Simulation summary

## InRb₆P₃ in P1
r2SCAN+rVV10 results
m_e*: 0.25 m_e

## SnPbIBr₃ in Cmcm
r2SCAN+rVV10 results
m_e*: 0.40 m_e

## C₅H₁₈Cl₃N₅O₃RuS in P2₁
r2SCAN+rVV10 results
m_e*: 11.00 m_e

## Eu₂B₅O₉Br in Pnn2
r2SCAN meta-GGA results
m_e*: 0.64 m_e

## PaSe₂O₆F in C2/c
r2SCAN meta-GGA results
m_e*: 22.00 m_e

## MnTlBr₃ in Pnma
r2SCAN+U+rVV10 results
m_e*: 0.62 m_e

## Sn₂SCl₂ in P2₁/m
r2SCAN+rVV10 results
m_e*: 0.62 m_e

## CsCuTcBr6 in P312
r2SCAN+rVV10 results
m_e*: 6.00 m_e

## CsPrS2 in R-3m
r2SCAN+rVV10 results
m_e*: 0.51 m_e

## MgInCrO4 in P4122
r2SCAN+U results
m_e*: 0.41 m_e

## NaAu(CN3S2)2·3H2O in P-1
r2SCAN+rVV10 results
m_e*: 3.40 m_e

## Bi₆CoO₁₆S₂ in C2
r2SCAN+U results
m_e*: 0.69 m_e

## TaSr₂Li₃N₄ in Pnnm
r2SCAN meta-GGA results
m_e*: 0.84 m_e

## U₂SrCs₂O₇ in I4/mmm
r2SCAN+U results
m_e*: 4.80 m_e

## tetrafluorobenzene in C2/c
r2SCAN+rVV10 results
m_e*: 2.60 m_e

## K₂SnB₂O₆ in R3̄m
r2SCAN meta-GGA results
m_e*: 0.48 m_e

## Sr2CoTeO6 in P21/c
r2SCAN+U results
m_e*: 0.44 m_e

## C10H20N2O6 in P21/c
r2SCAN+rVV10 results
m_e*: 26.00 m_e

## MoBi₂SbO₈ in Cmmm
r2SCAN+U results
m_e*: 0.94 m_e

## TlSnF7 in P21/c
r2SCAN meta-GGA results
m_e*: 0.43 m_e

## Ga₃Sr₃N₅ in P1̄
r2SCAN meta-GGA results
m_e*: 0.24 m_e

## K₂Se₅S₄ in P1
r2SCAN+rVV10 results
m_e*: 1.50 m_e

## C8H15AlN4O8P2 in P-1
r2SCAN+rVV10 results
m_e*: 9.60 m_e

## Rb2HgZn2Se4 in C2/m
r2SCAN+rVV10 results
m_e*: 0.31 m_e

## PuScNaBr₆ in P3̄1c
r2SCAN+rVV10 results
m_e*: 3.90 m_e

## ScAuCaTe₃ in Cmcm
r2SCAN+rVV10 results
m_e*: 0.83 m_e

## CsRbAuH3 in P63/mmc
r2SCAN meta-GGA results
m_e*: 0.78 m_e

## double perovskite barium ytterbium niobate
r2SCAN meta-GGA results
m_e*: 14.00 m_e

## NbCrI₆ in Cm
r2SCAN+U+rVV10 results
m_e*: 2.70 m_e

## CsRb2CrH6 in Fm-3m
r2SCAN meta-GGA results
m_e*: 0.70 m_e

## BaGe₂Br₆ in C2/m
r2SCAN+rVV10 results
m_e*: 0.28 m_e

## CdGdSbO in P4/nmm
r2SCAN meta-GGA results
m_e*: 1.00 m_e